Formula	Space group	System	Method	Remark	Result
Cs<sub>3</sub>Rb<sub>2</sub>AuSb<sub>2</sub>	R-3m, rhombohedral	-	evGW@r²SCAN	-	theoretical electronic band gap 2.2 eV
CaMgPd<sub>2</sub>Si<sub>2</sub>	P-3m1, trigonal	-	PET-OMAD-S (machine-learned potential)	-	atomic volume 18 Å³ per atom
ordered Hg<sub>0.8</sub>Mg<sub>0.2</sub>Se<sub>0.4</sub>Te<sub>0.6</sub>	Imm2, orthorhombic	-	PET-OMat-S (machine-learned potential)	without LO-TO splitting	highest phonon wavenumber at q = 0 (without LO–TO splitting) 251 cm⁻¹
Al<sub>2</sub>STe<sub>2</sub>	Imm2, orthorhombic	-	PET-OMAD-S (machine-learned potential)	-	K<sub>0</sub> 25 GPa
trigonal BaSrCd2O2S2	No. 156	-	PBEsol	-	theoretical direct gap E<sub>g</sub>,dir 1.906 eV
SnSi<sub>5</sub>	I-4m2, tetragonal	-	MS2	doubtful: it includes the strain energy of another functional's geometry	formation energy per atom 0.1 eV/atom
NaCuAl<sub>2</sub>O<sub>4</sub>	R-3m, rhombohedral	m/n superlattice, m = 2, n = 2	r2SCAN	-	strong-absorption onset (α = 10 μm⁻¹) 3.354 eV; R(589 nm) 10.90 %; index of refraction at 589 nm 1.985; extinction coefficient at 589 nm 0.032; index of refraction at 193 nm 1.863; extinction coefficient at 193 nm 0.372
AgAuNi10	C2/m	-	r2SCAN	doubtful	formation energy per atom 0.1 eV/atom